Calculated properties

[rev-vdW-DF2] CO2* → CO* + O* on Si-terminated tetragonal MoSi2(112) with 7.3 O/nm² preadsorbed, 1.24 nm² cell (remark: this method missed its lab check on clean surfaces' barriers; the layer has a lower arrangement that the search missed; the surface itself rearranges; counts from the reactant's rearranged layer; the top may be too high, as its layer is in a higher form than the reactant's; may include a further rebuilding of the surface; only an estimate, as no saddle converged): coverage-induced shift of the transition-state energy from its clean-surface value, both relative to the gas phase = -0.63 eV